Computed values

Compound; Symmetry; Functional; Result
HfAuAgZn; F-43m; DFT-r2SCAN; "average DOS within approximately ±0.2 eV of the Fermi level 0.343 states/eV per atom; Fermi velocity averaged over the Fermi surface 6.568 10⁵ m/s"
La3Ga2; I4/mmm; WC; average DOS within approximately ±0.2 eV of the Fermi level 1.087 states/eV per atom